4H-SiC(0001) contacted by ScPd<sub>2</sub>Ga was studied in r²SCAN with HSE06 band edges (remark: this method failed its lab check), where its n-type Schottky barrier height equals 1.62 eV and its p-type Schottky barrier height equals 1.52 eV.
Within r²SCAN, HfIr3 on InAs(001) is found to have an interfacial energy of 0.90 J/m^2.
Within r²SCAN with HSE06 band edges, a largely disordered Al<sub>3</sub>Ni electrode on a-ZrO<sub>2</sub>, interfacial oxygen 2 nm⁻² (remark: a learned potential made the glass; doubtful) is found to have a p-type Schottky barrier height of 4.257 eV.
interstitial O at the CoSi<sub>2</sub>(001)/Si(001) interface with half a monolayer of Co (1.69×10¹⁴ per cm²) was studied in HSE06 (remark: an idealized interface; the same calculation in r2SCAN failed its lab check), where its Schottky barrier height change for electrons relative to the clean interface equals -0.01 eV.
Within r²SCAN+rVV10, a film of tetragonal TiH<sub>2</sub>(112) on cubic Pd<sub>13</sub>Te<sub>3</sub>(100) is found to have a work of separation per unit area of 2.88 J/m^2, a shortest interfacial contact distance of 2.09 angstrom and a work function difference (film minus the substrate) of -1.46 eV.
Within r²SCAN, α-Ga<sub>2</sub>O<sub>3</sub>(0001) contacted by ScH<sub>2</sub> is found to have an interfacial energy of -4.19 J/m^2.
Within r²SCAN, Sn-doped PtSi(110)/Si(111) interface (Sn on Si site) (1.3×10¹⁴ per cm²) (remark: an idealized interface; this method failed its lab check) is found to have a ΔE<sub>seg</sub> (bulk Si → interface) of -0.91 eV, a segregation energy from bulk PtSi of -1.16 eV, an E(impurity in PtSi) − E(impurity in Si) of 0.25 eV and a Schottky barrier height change for electrons relative to the clean interface of -0.03 eV.
Within r²SCAN+rVV10 with HSE06 band edges, monolayer antimonene on Ti(11-20) (remark: the sheet didn't stay whole; this method failed a lab check: a barrier's change between two contacts, against spectra) is found to have an n-type Schottky barrier height of 1.239 eV and a p-type Schottky barrier height of 0.23 eV.